Calculated properties

| Compound | Symmetry | System | Theory | Result | measured |
|---|---|---|---|---|---|
| ScZnVO<sub>4</sub> | No. 74 | neutral vacant scandium site, supercell size: 28 atoms | BEEF-vdW | DOS within ~0.4 eV of E<sub>F</sub> 0.277 states/eV per atom; spin polarization around the Fermi energy 98.43 %; M<sub>tot</sub> per cell 5 μ_B; maximum local spin moment 1.192 μ_B | - |
| Pd<sub>2</sub>NiSn<sub>4</sub> | No. 166 | - | r²SCAN+SOC | DOS within ~0.4 eV of E<sub>F</sub> 0.365 states/eV per atom | - |
| Hf5Ti2C7 | P-1 | neutral C interstitial, 42-atom cell | DFT-LDA | DOS within ~0.4 eV of E<sub>F</sub> 0.171 states/eV per atom | - |
| L12 CoPt<sub>3</sub> | - | - | DFT (PBEsol) | DOS within ~0.4 eV of E<sub>F</sub> 1.325 states/eV per atom; spin polarization around the Fermi energy -42.07 %; maximum local spin moment 1.943 μ_B | ordered moment 1.64 μB (L1_2 ordered, for Co, bulk, chemically ordered, polarized neutron scattering) |